First-principles data

| Compound | Symmetry | Method | Remark | Energy of mixing from Hf2Nb3MoN6 and Zr2Nb3MoN6 in the Amm2 structure [meV/atom] |
|---|---|---|---|---|
| MoNb$_{3}$ZrHfN$_{6}$ | Amm2, No. 38 | hybrid DFT (HSE06) | doubtful: it includes the strain energy of another functional's geometry | 1.632 |